Calculated properties

Pb2CuO2Br (R-3m, No. 166) by PBE+U → cell volume per atom 23.2 Å^3/atom
ordered FeGe0.25Si0.75 (R3, No. 146), biaxial ε∥ = +3%, (0001) plane by DFT (PBEsol) → unit cell dimension a 6.466 Å, unit cell dimension c 7.622 Å, crystal density 6.865 g/cc, avg. NN distance rNN 2.294 Å, minimum distance from Ge to its nearest neighbors 2.290 Å, maximum first-shell Ge–neighbour separation r_max 2.838 Å